Simulation summary

Crystal  System  Functional  Remark  Result
4-layer stack of InSe in AbbA BccB AbbA BccB stacking  notation starts at the bottom, capitals mark anions, subject to a perpendicular field D/ε0, positive when directed upward, structure kept fixed, step is the potential change from the lower vacuum to the upper, net of the bare applied-field drop  LDA  not checked against measurements  electrostatic potential step at -2 V/nm -5881.1 mV; electrostatic potential step at -1 V/nm -2945.0 mV; electrostatic potential step at -0.4 V/nm -1185.5 mV; electrostatic potential step at 0 V/nm -12.6 mV; electrostatic potential step at 0.4 V/nm 1160.5 mV; electrostatic potential step at 1 V/nm 2920.0 mV
a 4-layer stack of BN in Ab Bc Ab Bc stacking  sites lettered from the bottom, anions in capitals, in an applied vertical field D/ε0, positive upward, atoms held fixed, steps are vacuum above minus below, without the applied field's own drop  LDA  not checked against measurements  electrostatic potential step at -2 V/nm -1515.0 mV; electrostatic potential step at -1 V/nm -681.9 mV; electrostatic potential step at -0.4 V/nm -181.7 mV; electrostatic potential step at 0 V/nm 151.6 mV; electrostatic potential step at 0.4 V/nm 484.9 mV; electrostatic potential step at 1 V/nm 985.1 mV
4-layer MoS<sub>2</sub> with AbA BcB AbA BcB stacking  notation starts at the bottom, capitals mark anions, subject to a perpendicular field D/ε0, positive when directed upward, structure kept fixed, step is the potential change from the lower vacuum to the upper, net of the bare applied-field drop  HSE06 on r2SCAN+rVV10 geometries  not checked against measurements  electrostatic potential step at -2 V/nm -4109.8 mV; electrostatic potential step at 0 V/nm -49.6 mV; electrostatic potential step at 2 V/nm 4010.8 mV
bilayer In<sub>2</sub>S<sub>3</sub> in the α-In<sub>2</sub>Se<sub>3</sub> structure with oppositely polarized layers (octahedral sides inward, AbBcA BaCcB stacking)  notation starts at the bottom, capitals mark anions, subject to a perpendicular field D/ε0, positive when directed upward, structure kept fixed, step is the potential change from the lower vacuum to the upper, net of the bare applied-field drop  HSE06 on r2SCAN+rVV10 geometries  not checked against measurements  electrostatic potential step at -2 V/nm -3063.2 mV; electrostatic potential step at 0 V/nm -9.8 mV; electrostatic potential step at 2 V/nm 3044.2 mV
4L-MoSe<sub>2</sub> with an AbA–BcB–CaC–AbA stacking sequence  notation starts at the bottom, capitals mark anions, subject to a perpendicular field D/ε0, positive when directed upward, structure kept fixed, step is the potential change from the lower vacuum to the upper, net of the bare applied-field drop  HSE06 on r2SCAN+rVV10 geometries  not checked against measurements  electrostatic potential step at -2 V/nm -4573.8 mV; electrostatic potential step at 0 V/nm -143.0 mV; electrostatic potential step at 2 V/nm 4287.2 mV
untwisted double-layer WS<sub>2</sub> with staggered AbA BcB stacking order  notation starts at the bottom, capitals mark anions, subject to a perpendicular field D/ε0, positive when directed upward, structure kept fixed, step is the potential change from the lower vacuum to the upper, net of the bare applied-field drop  r2SCAN+rVV10  not checked against measurements  electrostatic potential step at -2 V/nm -2088.5 mV; electrostatic potential step at -1 V/nm -1070.7 mV; electrostatic potential step at -0.4 V/nm -460.3 mV; electrostatic potential step at 0 V/nm -53.2 mV; electrostatic potential step at 0.4 V/nm 353.9 mV; electrostatic potential step at 1 V/nm 964.2 mV
α-In<sub>2</sub>Se<sub>3</sub> homobilayer in the AcBbA BcCaB configuration with both tetrahedrally coordinated sides at the interface  notation starts at the bottom, capitals mark anions, subject to a perpendicular field D/ε0, positive when directed upward, structure kept fixed, step is the potential change from the lower vacuum to the upper, net of the bare applied-field drop  r2SCAN+rVV10  not checked against measurements  electrostatic potential step at -2 V/nm -3365.3 mV; electrostatic potential step at -1 V/nm -1682.6 mV; electrostatic potential step at -0.4 V/nm -673.3 mV; electrostatic potential step at 0 V/nm -0.4 mV; electrostatic potential step at 0.4 V/nm 672.5 mV; electrostatic potential step at 1 V/nm 1680.8 mV
a 4-layer stack of WSe2 in AbA BcB CaC AbA stacking  sites lettered from the bottom, anions in capitals, in an applied vertical field D/ε0, positive upward, atoms held fixed, steps are vacuum above minus below, without the applied field's own drop  rev-vdW-DF2  not checked against measurements  electrostatic potential step at -2 V/nm -4706.0 mV; electrostatic potential step at -1 V/nm -2428.8 mV; electrostatic potential step at -0.4 V/nm -1067.9 mV; electrostatic potential step at 0 V/nm -160.5 mV; electrostatic potential step at 0.4 V/nm 746.9 mV; electrostatic potential step at 1 V/nm 2107.8 mV
CuInP2S6-type monolayer of CuInP2Se6 in its polar form  the polar form is taken with its dipole pointing up, in an applied vertical field D/ε0, positive upward, atoms held fixed, steps are vacuum above minus below, without the applied field's own drop  LDA  not checked against measurements  electrostatic potential step at -2 V/nm -799.1 mV; electrostatic potential step at -1 V/nm -243.5 mV; electrostatic potential step at -0.4 V/nm 89.9 mV; electrostatic potential step at 0 V/nm 312.1 mV; electrostatic potential step at 0.4 V/nm 534.3 mV; electrostatic potential step at 1 V/nm 867.6 mV